Simulation summary

Formula	System	Method	Remark	Ionization potential [eV]
CdSn3O4	two-dimensional crystal, uniaxially strained in-plane by -1%, normal to a shortest lattice vector	LDA	doubtful	4.49
MoS2	sheet, on the lattice of MoSe2	HSE06@PBE	doubtful: the step to a band edge, which was taken from another method's bands, may not hold here	5.88
ordered PbS0.5Se0.5	two-dimensional crystal	GGA-PBEsol	doubtful	4.41
BiInSe3	two-dimensional crystal	PBE+SOC	doubtful	6.07
ordered GeS0.5Se0.5	two-dimensional crystal, isotropic in-plane strain of -1.2%	GGA-PBEsol	-	4.20
ZrSe3	two-dimensional crystal	LDA	-	5.35
ordered HfS0.5Se1.5	two-dimensional crystal	GGA-PBEsol	-	5.71
BiSb3Se6	two-dimensional crystal, isotropic in-plane strain of +2.25%	MS2	-	5.67
WSSe	two-dimensional crystal	HSE06@PBE	doubtful	5.98
O3I	two-dimensional crystal	vdW-DF-C09	-	8.07
Sb2Te3	two-dimensional crystal	r2SCAN+D4	-	5.09
GeS	two-dimensional crystal, isotropic in-plane strain of -0.75%	r²SCAN	-	5.27